First-principles data

P-6m2 TaN(10-11) on R3m BaTiO3(11-20)
functional: r2SCAN+rVV10 with HSE06 band edges
remark: this method failed a lab check: a barrier's change between two metals on one substrate
electron Schottky barrier: 0.25 eV
hole Schottky barrier: 3.42 eV

Pt in place of Ti at the interface of TiN(111) on 4H-SiC(0001), 0.76×10¹⁴ per cm²
functional: r²SCAN
remark: the contact is strongly strained; an idealized interface; this method failed its lab check on Si and Ge
impurity segregation energy (interface minus bulk TiN): -0.33 eV

InPSb (12.5% Sb)–Hg$_{0.0625}$Cd$_{0.9375}$S$_{0.5}$Te$_{0.5}$ heterointerface, (110) orientation, at the in-plane lattice constant of GaSb
functional: HSE06 + spin-orbit coupling
valence band step from Hg$_{0.0625}$Cd$_{0.9375}$S$_{0.5}$Te$_{0.5}$ to InP$_{0.875}$Sb$_{0.125}$: 0.333 eV
calculated E$_g$(InP$_{0.875}$Sb$_{0.125}$): 0.589 eV
calculated E$_g$(Hg$_{0.0625}$Cd$_{0.9375}$S$_{0.5}$Te$_{0.5}$): 1.240 eV

ScAl$_3$ (110) [Pm-3m]/RhTe (10-10) [P6$_3$/mmc] stack
functional: r2SCAN+rVV10
work of separation per unit area: 2.11 J m-2
smallest cross-interface atomic separation: 2.66 Å
contact potential V$_c$: -1.28 eV